{"compound": "CuIr3Sr2", "space_group": "R-3m, No. 166", "method": "HSE06", "remark": "doubtful: it includes the strain energy of another functional's geometry", "formation energy per atom [eV/atom]": -0.16}